{"formula": "α-cristobalite SiO2(101) with 4.9 single silanols per nm²", "case": "band of the O-H stretch of weakly hydrogen-bonded OH bonded to Si (2 modes per cell) at the reacting site after the step O-H* + SiPh(OMe)3 → O-SiPh(OMe)2* + MeOH, 1.6 nm² cell", "xc": "PBEsol", "remark": "the product may have lower forms", "mean bond distance of the stretching bonds [Å]": 0.980}
{"formula": "HfO₂(1̄11) (monoclinic, hydroxylated, terminal OH 2.3/nm², bridging OH 2.3/nm²)", "case": "band of the symmetric Si-C stretch of CH3 bonded to Si (one mode per cell) at the reacting site after the step O-H* + SiMe3(NMe2) → O-SiMe3* + HNMe2, A_cell = 1.3 nm²", "xc": "r2SCAN+rVV10", "remark": "the product may have lower forms", "mean bond distance of the stretching bonds [Å]": 1.866, "Cartesian spring constant between the bonded atoms along the internuclear axis [eV/Å²]": 14.9}